First-principles data

AlP (aluminium phosphide) in P-6m2, #187
functional: LDA (VWN)
density of states within about 0.2 eV of the Fermi energy: 0.304 states/eV per atom
mean Fermi velocity ⟨v_F⟩: 11.56 10⁵ m/s

AuS2Sb in P3m1, #156, at 2 GPa
functional: PBE
cell volume per atom: 26 Å³/atom